Computed values

* Zr2AuCu (space group Cmmm, #65): PBEsol cell volume per atom 17.9 A^3/atom
* Ti2VCN2 (space group Imm2, #44): HSE06 calculated energy gap 0.00 eV
* TiAg2Al3 (space group Pm): WC electronic DOS in a window of about ±0.2 eV centered on the Fermi energy 0.391 states/eV per atom
* Ag2Te2Se (space group C2/m, #12): optB88-vdW (remark: without LO-TO splitting) highest optical phonon frequency at Γ 165 cm⁻¹
* FeBi2 (space group Pnnm): PBEsol+DMFT largest long-lived d-shell local moment in the paramagnetic state 1.745 Bohr magnetons, largest instantaneous d-electron local moment 2.260 Bohr magnetons, quasiparticle mass enhancement 3.776
* MgZn4Se3Te2 (space group R3m, #160), (0001) plane strained biaxially by -1%: PBEsol energy difference ΔE with respect to the unstrained lattice 1.666 meV per atom, avg. in-plane stress (+ = tension) -1.066 GPa
* Hf2Ni2GaSb (space group I-42d, #122): HSE06 ΔH_f -0.77 eV/atom
* Sc2GaAlN4 (space group P4/mmm, #123), (001) plane strained biaxially by -1.2%: PBEsol energy difference ΔE with respect to the unstrained lattice 4.417 meV per atom, avg. in-plane stress (+ = tension) -5.676 GPa
* Ti2CuAg3 (space group P-6m2), -1.5% biaxial strain in the (11-20) plane: EAM (force field) energy difference ΔE with respect to the unstrained lattice 4.517 meV per atom, avg. in-plane stress (+ = tension) -2.968 GPa
* chalcopyrite zinc silicon nitride: GLLB-SC directional harmonic mean hole mass ⟨1/m_h*⟩⁻¹ 1.371 mₑ
* rock-salt stannous selenide (space group Fm-3m, #225): LDA G_H 32.77 GPa, Young's modulus E in the Hill approximation 83.87 GPa, elastic constant C11 159.5 GPa, elastic constant C12 15.42 GPa, elastic constant C44 18.11 GPa, isotropic Poisson ratio (VRH) 0.280 [experiment: SnSe (Pnma): Young's modulus = 26.4 GPa (ultrasonic pulse echo); SnSe (α, Pnma): shear modulus = 16 GPa, Poisson's ratio = 0.22]
* Ta3WN4 (space group P-6m2, #187): PBEsol electronic DOS in a window of about ±0.4 eV centered on the Fermi energy 0.298 states/eV per atom, G_H 227.3 GPa, Young's modulus E in the Hill approximation 567.1 GPa, elastic constant C11 670.6 GPa, elastic constant C12 211.1 GPa, elastic constant C13 199.8 GPa